We ran CCSD(T)//ωB97X-D3(BJ) on the gas-phase abstraction MoOCl3 + H → MoOCl2 + HCl (remark: the same calculation in ωB97M-V missed its lab check on transition metals' reaction enthalpies) and found that its enthalpy of reaction at 298 K is -113.2 kJ/mol.